Crystal; Symmetry; Case; Theory; Result
Ni₂Pd₃; P1̄; -; r2SCAN; ΔHf 0.03 eV per atom
RbZn₂Sb₂(0 0 1) surface; I4/mmm; -; r2SCAN; specific surface energy 0.27 J m-2
Rb₆PtGe₂O₂S₆; P1̄; -; HSE06; "calculated minimum direct energy gap 3.42 eV; calculated band-gap energy (incl. SOC) 3.35 eV"
AlV₃O₆F₂; Pmm2; temperature: 300; HSE06; "four-phonon scattering fraction for heat-carrying phonons at 300 K (BTE, HSE06) 3.6 %; phonon mean free path at 50% cumulative lattice thermal conductivity at 300 K (BTE, HSE06) 35.5 nm"